Calculated properties

Task: estimate the PBEsol result for Co4AlIn2Ge (Pmmm, #47) ((001) in-plane biaxial strain of +4.5%).
Answer: magnetization M 0.24 μB per atom